First-principles data

1. m-HfO$_2$ (space group P21/c) with substitutional Al at 12.5% and Ce at 6.25% of cation sites plus charge-compensating vacancies at 3.12% of O sites, stress-free, one quasi-random Hf26Al4Ce2O62 cell: DFT-HSE06 (remark: not checked against measurements) shortest lattice parameter of the pseudocubic cell 5.107 Å, intermediate pseudocubic lattice constant 5.127 Å, max(a$_{pc}$, b$_{pc}$, c$_{pc}$) 5.301 Å